Calculated properties

LAK on r2SCAN geometries gives an O atom (bonded to 2 Ga and 1 Zn; 3.23 Å from the defect) at an O vacancy (charge 0; the missing O was bonded to 1 In, 1 Ga and 2 Zn; nearest metals Ga at 1.6 Å, Zn at 1.8 Å, In at 2.2 Å, Zn at 2.6 Å and Ga at 3.5 Å) in low-density amorphous InGaZnO4 (5.53 g/cm³) (remark: such values missed their lab check; a learned potential made the glass) a ¹⁷O C_Q of 4.46 MHz.